AlO₆ScZn₃ (R3m, rhombohedral) / rVV10 / hole effective mass (harmonic mean over directions) 1.069 m_e